Simulation summary

[r2SCAN with half a core hole] amorphous In-Ga-Zn-O (In:Ga:Zn = 1:3:6), O atom (of a hydroxyl; neighbours Zn at 1.94 Å (which has 4 O), Zn at 1.99 Å (5 O), Zn at 2.07 Å (5 O); H at 0.991 Å; 0.99 Å from the defect) at interstitial H (charge +1; as a hydroxyl; nearest metals Zn at 2.3 Å, Zn at 2.4 Å, Zn at 2.5 Å, Ga at 2.8 Å and Zn at 2.8 Å), spectral broadening 1 eV, measured ZnO peak used as the energy calibration standard (remark: such values missed their lab check; a learned potential made the glass): O K-edge XANES onset energy at σ = 0.25 Mb = 534.07 eV, center of mass of the O K-edge XAS spectrum between 528 and 548 eV = 540.52 eV, E_peak (O K-edge XAS, peak 1 of 4) = 537.3 eV, O K-edge NEXAFS peak energy (2nd peak out of 4) = 540.0 eV, O K-edge XANES peak position (peak 3 of 4) = 542.2 eV, photon energy of the 4th of 4 absorption maxima at the oxygen K edge = 546.3 eV
[r2SCAN with a full core hole] amorphous oxide of Ga and Zn in the atomic ratio 2:1, O atom (neighbours Ga at 1.84 Å (which has 5 O), Ga at 1.86 Å (4 O), Ga at 1.96 Å (3 O); 2.85 Å from the defect) at an O vacancy (charge 0; the missing O was bonded to 3 Ga; nearest metals Ga at 1.5 Å, Ga at 1.9 Å, Ga at 2.2 Å, Ga at 3.1 Å and Zn at 3.4 Å), spectral broadening 1 eV, measured ZnO peak used as the energy calibration standard (remark: such values missed their lab check; a learned potential made the glass; includes a lasting rearrangement of the glass): O K-edge XANES onset energy at σ = 0.25 Mb = 532.84 eV, center of mass of the O K-edge XAS spectrum between 528 and 548 eV = 538.77 eV, E_peak (O K-edge XAS, peak 1 of 3) = 535.5 eV, O K-edge NEXAFS peak energy (2nd peak out of 3) = 538.6 eV, O K-edge XANES peak position (peak 3 of 3) = 544.3 eV
[r2SCAN with half a core hole] amorphous oxide of In and Ga in the atomic ratio 1:5, O atom (neighbours Ga at 1.87 Å (which has 5 O), Ga at 1.96 Å (5 O), Ga at 1.99 Å (5 O)), pristine, quenched model 4, 1 eV broadening, energies calibrated against the measured ZnO peak (remark: such values missed their lab check; a learned potential made the glass): O K-edge XANES onset energy at σ = 0.25 Mb = 532.30 eV, center of mass of the O K-edge XAS spectrum between 528 and 548 eV = 539.38 eV, E_peak (O K-edge XAS, peak 1 of 3) = 534.6 eV, O K-edge NEXAFS peak energy (2nd peak out of 3) = 540.8 eV, O K-edge XANES peak position (peak 3 of 3) = 547.0 eV
[LAK with a full core hole on r2SCAN geometries] reduced-density amorphous InGaZnO4 (ρ = 5.53 g cm⁻³), O atom (neighbours Ga at 1.89 Å (which has 4 O), Ga at 1.92 Å (5 O), Ga at 2.05 Å (5 O), Ga at 2.07 Å (6 O)), pristine, quenched model 7, 1 eV broadening, energies calibrated against the measured ZnO peak (remark: such values missed their lab check; a learned potential made the glass): O K-edge XANES onset energy at σ = 0.25 Mb = 533.41 eV, center of mass of the O K-edge XAS spectrum between 528 and 548 eV = 539.07 eV, E_peak (O K-edge XAS, peak 1 of 2) = 535.5 eV, O K-edge NEXAFS peak energy (2nd peak out of 2) = 538.5 eV